Calculated properties

Within DFT (PBEsol), the band of the torsion of CH3 bonded to C (mixed with the skeletal bend at Hf bonded to three N and O; skeletal bend at N bonded to two C and Hf; one mode per cell) at the reacting site after the step O-H* + Hf(NEtMe)4 → O-Hf(NEtMe)3* + HNEtMe on Si(100)-(2×1) surface made up of H–Si–Si–OH dimers with all OH groups on one side of the row (1.2 nm² cell) (remark: not checked against measurements; the product may have lower forms) is found to have an infrared intensity (per cell, field normal to the surface) of 1.0 km/mol.